AuTeBr [P21/c]
functional: r²SCAN+rVV10
mean Bader charge (Au): -0.03 e
mean Bader charge (Te): 0.44 e
mean Bader charge (Br): -0.41 e